Within hybrid DFT (HSE06), NdGaGe2O7 (space group P21/c) (remark: 4f levels left out) is found to have a theoretical band gap of 5.01 eV. Within r2SCANh, rock-salt lutetium bismuthide (space group Fm$\bar{3}$m) is found to have a density of 10.69 g/cm³ and an energy above competing phases of -336 meV/atom.